First-principles data

Within DFT-r2SCAN, the point defect $\mathrm{Rh_{Ir}}$ in IrAl (No. 221) is found to have a partial charge on rhodium from Bader analysis of -1.78 e, a μ(Rh) of 0 μ_B, a trace of the relaxation volume tensor of -0.4 Å3, a closest Rh-Al contact of 2.58 Å and a closest Rh-Ir contact of 3.00 Å.
Within HSE06 ΔSCF on r²SCAN+rVV10 geometries, a surface Hf atom (bonded to 6 O, and to F of the adsorbate; 1.2 Å below the adsorbate-free surface's top heavy atom) beside reacted XeF2 (split into Xe (on Hf) and 2 × F (on Hf)) on bare m-HfO$_2$(001) surface (adsorption density 0.95 nm⁻²) (remark: its lab check passed, but had no case like this; the surface is metastable, as it has a lower form; its calibration, in a metal, may not carry over; other products may be lower; less sure for a transition metal in a compound) is found to have a Hf 4f7/2 core-level binding energy (CLBE, from the surface's pre-adsorption vacuum level, aligned to one measured peak) of 22.11 eV.
an O vacancy near the interface of SiO2 on the polar faces of Al0.25Ga0.75N (2.6 Å into the amorphous SiO2 from interface 1, the metal face, (0001), of Al0.25Ga0.75N against SiO2, at a site bonded to 2 Si) was studied in DFT-HSE06 (remark: one site in one model; a metastable level; this method missed its lab check; includes rebonding), where its 1D configuration coordinate offset ΔQ, charge states +2/+1 equals 9.2 amu^½ Å.
The $\mathrm{Al_{Si}}$–$\mathrm{C_{Si}}$ complex in β-Si$_3$N$_4$ (No. 176) (total magnetic moment 1 μB for q = 0 and 0 μB for q = -1, metastable configuration at q = -1) was studied in DD-r²SCAN (remark: such barriers missed their lab check, and real ones can be far lower), where its Marcus activation energy for hole capture by the defect in charge state -1 equals 0.45 eV.